Crystal; Symmetry; Case; Theory; Remark; Result
corundum-type Ti2O3; R-3c; Cr replacing Ti, 25% Cr-doped; LDA; -; "DOS within ~0.4 eV of E_F 0.757 states/eV per atom; total spin moment m_s of the cell 0.000 μ_B; max. atomic spin moment m_s 0.000 μ_B"
IrScY; P31m; -; HSE06; -; DOS within ~0.4 eV of E_F 0.853 states/eV per atom
Ag4Cu; P4/mmm; Mg substituting for Ag (site 5 of 5), 12.5% Mg; r2SCAN+SOC; -; DOS within ~0.4 eV of E_F 0.269 states/eV per atom
W2BaO6; C2/m; Cs replacing Ba, 1/4 substitution; PBEsol; -; DOS within ~0.4 eV of E_F 0.272 states/eV per atom
IrLaSr; P3m1; Y replacing La, 1/9 substitution; mBEEF; -; DOS within ~0.4 eV of E_F 0.493 states/eV per atom
ZrLaSi; P4/nmm; Nb replacing Zr, 1/8 substitution; optPBE-vdW; -; DOS within ~0.4 eV of E_F 1.174 states/eV per atom
FeCu4S4; I-42m; Sn substituting for Fe, 1 in 4; LDA; -; "DOS within ~0.4 eV of E_F 0.376 states/eV per atom; spin polarization P close to the Fermi level 35.76 %; total spin moment m_s of the cell 11.87 μ_B; max. atomic spin moment m_s 2.990 μ_B"
NiAs-type ScTe; -; Mo replacing Sc, 1/24 substitution; LDA; -; DOS within ~0.4 eV of E_F 0.857 states/eV per atom
Ni3CuPtNb; R3m; -; LDA; doubtful: the average over energy may be far from the value at the Fermi level itself, and can even change the other way; DOS within ~0.4 eV of E_F 0.701 states/eV per atom
La2Pd5Zn2; P4/mmm; neutral Zn vacancy, 36-atom cell; SOGGA; -; DOS within ~0.4 eV of E_F 0.444 states/eV per atom
ordered Hf0.5Ti0.5Zr2Ga2; P4/m; -; r2SCAN+SOC; doubtful; "DOS within ~0.4 eV of E_F 1.022 states/eV per atom; max. atomic spin moment m_s 0.103 μ_B; largest single-atom μ_orb (magnitude) 0.004 μ_B"
PtFeMnTi; F-43m; neutral Pt on the Fe site, 32-atom host supercell; PBEsol; -; "DOS within ~0.4 eV of E_F 0.675 states/eV per atom; spin polarization P close to the Fermi level 11.88 %; total spin moment m_s of the cell 39.83 μ_B; max. atomic spin moment m_s 3.405 μ_B"
HfTaV2Ge2; P4mm; Sc substituting for Hf, 1 in 4; HSE06; -; DOS within ~0.4 eV of E_F 0.308 states/eV per atom
CoNiAs; F-43m; Cu substituting for Co, 1 in 8; HSE12; -; "DOS within ~0.4 eV of E_F 0.373 states/eV per atom; spin polarization P close to the Fermi level -6.90 %; total spin moment m_s of the cell 10.48 μ_B; max. atomic spin moment m_s 1.799 μ_B"
GaNi6Ta; P-6m2; -; SOGGA; -; DOS within ~0.4 eV of E_F 0.618 states/eV per atom
Ga2MoNb2; P4/mbm; -; PBEsol; -; DOS within ~0.4 eV of E_F 0.443 states/eV per atom
ordered Cs1.5Rb0.5KBi; P3m1; Ba replacing Rb, 1/4 substitution; PBEsol; -; DOS within ~0.4 eV of E_F 0.277 states/eV per atom
L12 FeNi3; -; Bi replacing Ni, 1/24 substitution; OFR2; -; "DOS within ~0.4 eV of E_F 0.867 states/eV per atom; spin polarization P close to the Fermi level -61.32 %; max. atomic spin moment m_s 2.952 μ_B"
WAl12; Im-3; Zr substituting for Al, 1 in 24; rev-vdW-DF2; -; DOS within ~0.4 eV of E_F 0.383 states/eV per atom
WNbSi3C5; P3m1; B replacing C (site 4 of 5), 1/20 substitution; rMS-RPBEl; -; DOS within ~0.4 eV of E_F 0.285 states/eV per atom
PbPt3La4; Pmm2; -; r2SCAN+rVV10+SOC; -; DOS within ~0.4 eV of E_F 0.633 states/eV per atom
CaScCu2Ge2; P-3m1; -; r2SCAN; -; DOS within ~0.4 eV of E_F 0.343 states/eV per atom
ordered WMo2Al0.5Ga0.5; Pmmm; -; HSE06; -; "DOS within ~0.4 eV of E_F 0.360 states/eV per atom; G_H 141.1 GPa; isotropic Young's modulus in the Voigt–Reuss–Hill (VRH) scheme 358.5 GPa; maximum zone-centre vibrational frequency of the computational cell 361.6 cm-1; energy relative to the composition-weighted average of WMo2Al and WMo2Ga in their P42/mmc forms -0.631 meV/atom; isotropic Poisson ratio (VRH) 0.271"
TaHfSe; P4/nmm; Mo replacing Ta, 1/8 substitution; MS-B86bl; -; DOS within ~0.4 eV of E_F 0.516 states/eV per atom